When an O atom (bonded to 1 In, 1 Ga and 1 Zn at 1.85 to 2.08 Å) in amorphous InGaZnO4 of low density (5.53 g/cm³) (defect-free, quenched sample 4) is calculated with r2SCAN with semicore states (remark: such values missed their lab check; a learned potential made the glass), the nuclear quadrupole coupling constant C_Q of ¹⁷O is 3.70 MHz.